First-principles data

| Crystal | Case | Theory | Bond length of the newly formed Si–H bond in the product state [Å] |
|---|---|---|---|
| Si(100) 2×1 with both atoms of every dimer bearing one H | etch step (*Ge)(*Si)(*SiH)SiH + H(g) → (*Ge)(*SiH)SiH2 + *Si• (H• breaking the Si-Si back bond; Ge in place of one of the site's Si neighbours), in-plane supercell area: 1.18 nm2 | r2SCAN+rVV10 | 1.50 |